DFT results

Calculations on ordered AlAs₀.₅P₀.₅ (space group P4̄m2, tetragonal) with PBE (remark: doubtful: it includes the strain energy of another functional's geometry) yield an energy of mixing ΔE_mix (reference states: AlAs and AlP, both in space group F4̄3m) of 7.870 meV/atom.